DFT results

Q: What does DFT (r2SCAN) give for CaCdV2O7 (space group C2)?
A: The E_f is -2.59 eV/atom.

Q: What does DFT (LDA) give for hexagonal Zr2MoB6 (space group P6/mmm)?
A: The mean density of states in a window of roughly ±0.4 eV centred on EF is 0.369 states/eV per atom.

Q: What does HISS give for a rhombohedral Co2AgSn4(0001) slab (space group R-3m) (9.0 Å thin film) (remark: doubtful)?
A: The mean density of states in a window of roughly ±0.2 eV centred on EF is 0.413 states/eV per atom.

Task: estimate the DFT (r2SCAN) result for the (110) surface of SrCO3 (space group Ama2) (8.0 Å film).
Answer: nearest-neighbor distance averaged over all atoms 1.520 Å, vertical distance between the film's topmost and bottommost nuclei 7.241 Å and shortest interatomic distance d_min 1.261 Å

Q: What does HSE12s give for monoclinic CdPd8Te6 (space group Pm) (intermediate defect pair) (remark: doubtful: it includes the strain energy of another functional's geometry)?
A: The pair interaction energy E_int (negative values indicate attraction) is 0.006 eV.

Task: estimate the hybrid DFT (HSE06) result for a perovskite YFeO3(100) slab (8.3 Å thin film) (remark: doubtful: the run may have ended in a false, metastable or unconverged electronic or spin state).
Answer: E_vac − E_CBM 3.56 eV

Q: What does DFT-PBEsol give for a (001) thin film of Ir2In5 (t ≈ 11 Å, outermost In atoms replaced with Ga)?
A: The workfunction is 4.29 eV.

Q: What does DFT-PBEsol give for a rhombohedral Ba2MgAu6Al(11-20) slab (space group R-3m) (10.3 Å thin film)?
A: The surface energy γ is 0.74 J/m².